DFT results

Pb<sub>2</sub>S<sub>3</sub>Se<sub>3</sub>Sn<sub>4</sub>(110) surface (P2/m), d<sub>slab</sub> = 3.6 Å | HSE06 hybrid DFT | electron affinity χ: 3.85 eV
Mg<sub>8</sub>Pt<sub>6</sub>Sc (R-3) | DFT (PBEsol) | min. optical phonon freq. at Γ (imag. as negative): 77.59 cm⁻¹